Within DFT-PBEsol, the neutral Vac_Mg defect in Zr2MgN [R3m] (28-atom cell) is found to have an electronic density of states near the Fermi level (within about 0.4 eV) of 0.712 states/eV per atom. Within BEEF-vdW, the S_Te defect (site 2 of 2) in Pd13Te3 [Fd-3m] (1 in 6) is found to have an electronic density of states near the Fermi level (within about 0.4 eV) of 0.642 states/eV per atom. The (100) surface of LaRu2Ge2 [I4/mmm] (4.3 Å film) was studied in HSE12s, where its electronic density of states near the Fermi level (within about 0.2 eV) equals 0.841 states/eV per atom. Within DFT-PBEsol, the Ni_Co defect in PdCoLaSb2 [Cmme] (1 in 6) is found to have an electronic density of states near the Fermi level (within about 0.4 eV) of 0.502 states/eV per atom. AlCo2Ta2Sb [I-42d] was studied in DFT-PBEsol, where its E_f equals -0.4 eV atom⁻¹. The Ti_Hf defect in tetragonal HfSrO3 (1 in 6) was studied in r²SCAN+D3(BJ)-ATM, where its energy of substitution equals 1.1 eV. Within r²SCAN+D3(BJ), the Pt_In defect in chalcopyrite InAgSe2 (1 in 8) (remark: doubtful: it includes the strain energy of another functional's geometry) is found to have an energy of substitution of 2.9 eV. Pt3SnS8 [P-3m1] was studied in rVV10, where its volume per atom equals 20 A^3/atom.